DFT results

Q: What does SevenNet-0 (machine-learned potential) give for ordered Sn₀.₂₅Si₀.₇₅ (Cm, No. 8) (under biaxial strain of -1.5% in the (001) plane)?
A: The minimum optical phonon frequency ω_min at the Γ point (imaginary modes negative) is 75.62 cm⁻¹.

Task: estimate the r2SCAN meta-GGA result for MgZn4S3Se2 (R3m).
Answer: minimum optical phonon frequency ω_min at the Γ point (imaginary modes negative) 40.53 cm⁻¹, ε_∞ (isotropic average) 5.395, zero-frequency electronic refractive index (directional average) 2.323 and refractive index difference n_e − n_o -0.029

Task: estimate the r2SCAN meta-GGA result for AgMgCsS₂ (Cmme, No. 67) (under biaxial strain of -3% in the (010) plane).
Answer: minimum optical phonon frequency ω_min at the Γ point (imaginary modes negative) 30.85 cm⁻¹

Q: What does DFT (PBEsol) give for GaIn₂Na₃O₆ (P3̄1m, No. 162) (-1% [0001] uniaxial strain)?
A: The minimum optical phonon frequency ω_min at the Γ point (imaginary modes negative) is 83.92 cm⁻¹, the ε_∞ (isotropic average) is 3.829, the zero-frequency electronic refractive index (directional average) is 1.957 and the refractive index difference n_e − n_o is -0.230.

Q: What does HSE06 hybrid DFT give for Mg₄Au (I4/mmm, No. 139) (remark: doubtful: it relaxed to a cell whose proportions differ from the given one's by over 8%)?
A: The minimum optical phonon frequency ω_min at the Γ point (imaginary modes negative) is 81.30 cm⁻¹.

Task: estimate the spline MEAM (force field) result for open-framework elemental silicon (Si24) (Cmcm, No. 63) (+1.6% [010] uniaxial strain).
Answer: minimum optical phonon frequency ω_min at the Γ point (imaginary modes negative) 68.59 cm⁻¹

Q: What does DFT (PBEsol) give for CdGeO3 (R-3) (on the lattice of ZnGeO3)?
A: The minimum optical phonon frequency ω_min at the Γ point (imaginary modes negative) is 128.3 cm⁻¹, the ε_∞ (isotropic average) is 4.390, the zero-frequency electronic refractive index (directional average) is 2.095 and the refractive index difference n_e − n_o is -0.043.

Q: What does PET-OMat-S+D3(BJ) (machine-learned potential) give for VZrI₆ (P3̄1m, No. 162) (pressurized to 4 GPa) (remark: not the ground state)?
A: The minimum optical phonon frequency ω_min at the Γ point (imaginary modes negative) is 66.42 cm⁻¹.